GePbRh6 [P-6m2, No. 187], under biaxial strain of +1.2% in the (0001) plane
functional: SevenNet-0 (machine-learned potential)
energy relative to the unstrained structure: 2.707 meV per atom
mean biaxial stress (tension positive): 2.296 GPa

TiSe (titanium(II) selenide) [P63/mmc, No. 194], under biaxial strain of +1.2% in the (0001) plane
functional: SevenNet-l3i5 (machine-learned potential)
energy relative to the unstrained structure: 2.259 meV per atom
mean biaxial stress (tension positive): 1.639 GPa

zincblende cadmium monoxide, +2% biaxial strain in (110), no Poisson relaxation
functional: LDA
energy relative to the unstrained structure: 9.326 meV per atom
mean biaxial stress (tension positive): 4.524 GPa

AlGa2P3 [P3m1, No. 156], under biaxial strain of -0.5% in the (11-20) plane
functional: GFN1-xTB (tight binding)
energy relative to the unstrained structure: 0.483 meV per atom
mean biaxial stress (tension positive): -0.713 GPa

BaSr2Ti3O9 [P4/mmm], +1.6% biaxial strain in the (001) plane, other dimensions held
functional: PET-OMat-S (machine-learned potential)
energy relative to the unstrained structure: 7.559 meV per atom
mean biaxial stress (tension positive): 5.772 GPa

Re2S5SeTa, two-dimensional crystal, +1.2% in-plane uniaxial strain perpendicular to the shortest lattice vector
functional: SevenNet-l3i5 (machine-learned potential)
energy relative to the unstrained structure: 0.987 meV per atom
2D uniaxial stress σ (positive in tension): 0.889 N/m

titanium(IV) oxide-II, under biaxial strain of +1% in the (010) plane
functional: GFN1-xTB (tight binding)
energy relative to the unstrained structure: 1.611 meV per atom
mean biaxial stress (tension positive): 2.801 GPa

WN [P63/mmc], +3% biaxial strain in the (0001) plane
functional: PET-OMat-S (machine-learned potential)
energy relative to the unstrained structure: 41.51 meV per atom
mean biaxial stress (tension positive): 20.11 GPa